Calculations on TiCoCu2 in Pmmm with DFT-PBE yield a cell parameter a of 2.593 Å, a unit-cell edge length b of 3.942 Å, a unit cell dimension c of 4.896 Å, a mass density of 7.763 g cm⁻³ and a nearest-neighbor distance averaged over all atoms of 2.402 Å. With DFT (r2SCAN), we obtain for orthorhombic MoAl in Cmmm a cell parameter a of 3.279 Å, a unit-cell edge length b of 4.336 Å, a unit cell dimension c of 4.257 Å, a mass density of 6.746 g cm⁻³ and a nearest-neighbor distance averaged over all atoms of 2.687 Å. With DFT-PBE, we obtain for orthorhombic Ni₂TlSb in Cmc2₁ a cell parameter a of 8.040 Å, a unit-cell edge length b of 6.894 Å and a unit cell dimension c of 10.04 Å. With DFT-PBEsol, we obtain for tetragonal ordered W₀.₅Mo₀.₅O₃ in P4/mmm a cell parameter a of 3.798 Å, a unit cell dimension c of 7.596 Å, a mass density of 5.695 g cm⁻³ and a nearest-neighbor distance averaged over all atoms of 1.897 Å. With DFT-PBE, we obtain for trigonal ordered Ge₀.₆₂₅Si₀.₃₇₅ in P3m1 (+2% isotropic strain within the (0001) plane) a cell parameter a of 4.065 Å, a unit cell dimension c of 13.00 Å, a mass density of 3.993 g cm⁻³, a nearest-neighbor distance averaged over all atoms of 2.455 Å, a d_min(Ge–first shell) of 2.431 Å and a longest center-to-vertex distance in the Ge coordination polyhedron of 2.492 Å. With DFT (r2SCAN), we obtain for orthorhombic Au₂Cu₂In₃Sn in Pmm2 (-2% isotropic strain within the (010) plane) a cell parameter a of 3.636 Å, a unit-cell edge length b of 4.297 Å, a unit cell dimension c of 9.937 Å, a mass density of 10.53 g cm⁻³, a nearest-neighbor distance averaged over all atoms of 2.681 Å and a d_min(Cu–first shell) of 2.645 Å. With DFT-PBE, we obtain for Nb5VN3 in Cm a cell parameter a of 5.236 Å, a unit-cell edge length b of 9.119 Å, a unit cell dimension c of 4.928 Å, a mass density of 7.871 g cm⁻³, a nearest-neighbor distance averaged over all atoms of 2.105 Å and a cell angle beta (conventional cell) of 91.42 degrees. Calculations on monoclinic Sc₂S₃ in C2/m (uniaxial strain ∥ [010]: -0.5%) with DFT-PBE yield a cell parameter a of 6.414 Å, a unit-cell edge length b of 11.03 Å, a unit cell dimension c of 6.394 Å, a mass density of 2.898 g cm⁻³, a nearest-neighbor distance averaged over all atoms of 2.561 Å and a d_min(S–first shell) of 2.554 Å. As measured, unstrained Sc2S3 (Fddd) has a density of 2.917 g/cm³ (x-ray). Calculations on monoclinic Cu₂H₂OS in Pm (+1.6% isotropic strain within the (001) plane) with DFT-PBE yield a cell parameter a of 4.363 Å, a unit-cell edge length b of 3.820 Å, a unit cell dimension c of 4.298 Å, a mass density of 4.107 g cm⁻³, a nearest-neighbor distance averaged over all atoms of 1.489 Å and a d_min(Cu–first shell) of 2.011 Å. With DFT-PBE, we obtain for Na3NbO8 in I-42m (+1% biaxial strain in the (001) plane) a cell parameter a of 6.277 Å, a unit cell dimension c of 8.024 Å, a mass density of 3.045 g cm⁻³, a nearest-neighbor distance averaged over all atoms of 1.772 Å, a d_min(Na–first shell) of 2.397 Å and a longest center-to-vertex distance in the Na coordination polyhedron of 2.426 Å. Calculations on trigonal ordered In₀.₅Ga₀.₅N in P3m1 (+4.5% isotropic strain within the (0001) plane) with DFT-PBEsol yield a cell parameter a of 3.505 Å, a unit cell dimension c of 16.04 Å, a mass density of 6.206 g cm⁻³, a nearest-neighbor distance averaged over all atoms of 2.033 Å, a d_min(Ga–first shell) of 1.935 Å and a longest center-to-vertex distance in the Ga coordination polyhedron of 2.091 Å. Calculations on FeNiGe in P63/mmc (+0.8% biaxial strain in the (11-20) plane) with DFT-PBE yield a cell parameter a of 4.093 Å, a unit cell dimension c of 5.144 Å, a mass density of 8.417 g cm⁻³, a nearest-neighbor distance averaged over all atoms of 2.423 Å, a d_min(Ni–first shell) of 2.348 Å and a longest center-to-vertex distance in the Ni coordination polyhedron of 2.700 Å. Measurements on unstrained FeNiGe (MnGeNi type, hexagonal, P63/mmc) find a = 4.016, c = 5.082 Å.